Q: What does HSE06@PBE give for the (1 0 0) facet of orthorhombic IrSbTe [#29] (12.8 Å film)?
A: The VBM depth below vacuum is 5.1 eV.